Computed values

With rev-vdW-DF2, we obtain for F* on W(110) a shortest bond from adsorbate F to surface W of 2.14 Å.